Computed values

| compound | symmetry | system | functional | remark | result |
|---|---|---|---|---|---|
| tetragonal Ca₄ZrPd₅ | P4/mmm, no. 123 | (110) slab, 9.7 Å film | rev-vdW-DF2 | doubtful | density of states within about 0.2 eV of the Fermi energy 0.542 states/eV per atom |
| BaPd2Sn2 | P4/nmm | (100) surface, 9.5 Å film | HSE | - | density of states within about 0.2 eV of the Fermi energy 0.470 states/eV per atom |
| hexagonal SrPdP | P6₃/mmc, no. 194 | (112̄0) slab, 6.1 Å film | r²SCAN+SOC | - | density of states within about 0.2 eV of the Fermi energy 0.863 states/eV per atom |
| monoclinic Pd₃InSn | C2/m, no. 12 | (100) slab, 4.9 Å film | GGA-PBEsol | doubtful | density of states within about 0.2 eV of the Fermi energy 0.638 states/eV per atom |
| orthorhombic HfIrAl₂ | Cmcm, no. 63 | - | r²SCAN+SOC | - | density of states within about 0.2 eV of the Fermi energy 0.409 states/eV per atom |
| cubic Ba₂Sr₆Au | Fm3̄m, no. 225 | (111) slab, 7.0 Å film | HSE03 | doubtful | density of states within about 0.2 eV of the Fermi energy 0.994 states/eV per atom |
| YbCu2Si2 | - | (100) film, about 8 Å thick | SOGGA | - | density of states within about 0.2 eV of the Fermi energy 0.360 states/eV per atom |
| rhombohedral tungsten diboride (WB₂) | R3̄m, no. 166 | (112̄0) slab, 11.7 Å film | HSE | - | density of states within about 0.2 eV of the Fermi energy 0.166 states/eV per atom |
| monoclinic Y₂PtGa₂ | C2/m, no. 12 | (010) slab, 6.4 Å film | GGA-PBEsol | - | density of states within about 0.2 eV of the Fermi energy 0.922 states/eV per atom |
| rhombohedral BaIrNiZn | R3m, no. 160 | (112̄0) slab, 4.3 Å film | r²SCAN | - | density of states within about 0.2 eV of the Fermi energy 0.654 states/eV per atom |
| tetragonal ordered Hf₀.₅Zr₂.₅Ru₂ | P4/mmm, no. 123 | - | TASK | - | density of states within about 0.2 eV of the Fermi energy 0.445 states/eV per atom |
| hexagonal CaHg₂ | P6/mmm, no. 191 | - | DFT-LDA | - | density of states within about 0.2 eV of the Fermi energy 0.491 states/eV per atom; average electron speed at the Fermi level 5.896 10⁵ m/s |
| B11 TiAg | P4/nmm | (101) surface, 13.5 Å film | r²SCAN+SOC | doubtful | density of states within about 0.2 eV of the Fermi energy 0.692 states/eV per atom |
| tetragonal BaYBi | I4/mmm, no. 139 | (100) slab, 9.8 Å film | optB88-vdW | - | density of states within about 0.2 eV of the Fermi energy 1.178 states/eV per atom |
| tetragonal HfTaSi | P4/nmm, no. 129 | (100) slab, 9.5 Å film | rev-vdW-DF2 | - | density of states within about 0.2 eV of the Fermi energy 0.824 states/eV per atom |
| monoclinic ZrTiGeSi₃ | C2, no. 5 | - | r²SCAN+rVV10 | - | density of states within about 0.2 eV of the Fermi energy 0.336 states/eV per atom |
| rhombohedral PtPd₂Au | R3̄m, no. 166 | (112̄0) slab, 11.1 Å film | r²SCAN | - | density of states within about 0.2 eV of the Fermi energy 1.376 states/eV per atom |
| monoclinic Nb₃Rh₇ | C2/m, no. 12 | - | DFT-LDA | - | density of states within about 0.2 eV of the Fermi energy 0.718 states/eV per atom |
| hexagonal Co₄PtNi | P6/mmm, no. 191 | (112̄0) slab, 8.0 Å film | HSE | doubtful: the cells may be in different spin or electronic states, so their differences needn't come from the stated change | density of states within about 0.2 eV of the Fermi energy 0.282 states/eV per atom; DOS spin polarization near EF -14.74 %; maximum atom-resolved spin moment 2.326 μ_B |
| monoclinic ScPdIn₂ | C2/m, no. 12 | (110) slab, 11.2 Å film | r²SCAN+D3(BJ) | - | density of states within about 0.2 eV of the Fermi energy 0.652 states/eV per atom |
| tetragonal In₂SbSe | P4/mmm, no. 123 | (110) slab, 11.9 Å film | GGA-PBEsol | doubtful | density of states within about 0.2 eV of the Fermi energy 0.318 states/eV per atom |
| orthorhombic Pd₈AuIn₂ | Immm, no. 71 | (010) slab, 10.6 Å film | GGA-PBEsol | - | density of states within about 0.2 eV of the Fermi energy 0.813 states/eV per atom |
| tetragonal YGeS | P4/nmm, no. 129 | (101) slab, 17.2 Å film | vdW-DF-cx | doubtful | density of states within about 0.2 eV of the Fermi energy 0.269 states/eV per atom |
| SrPdAuAs₂ | - | (100)-oriented film, about 9 Å thick (on the ordered crystal's own axes), with Cd for the outermost Au | HISS+SOC | - | density of states within about 0.2 eV of the Fermi energy 0.251 states/eV per atom |